DFT results

C$_{6}$H$_{15}$SSb (P31c) was studied in r2SCAN+rVV10, where its energy spacing of the two uppermost valence bands equals 0.00 eV.
CH$_{2}$ClF (R-31) (P2$_{1}$) was studied in r2SCAN+rVV10, where its energy spacing of the two uppermost valence bands equals 0.00 eV.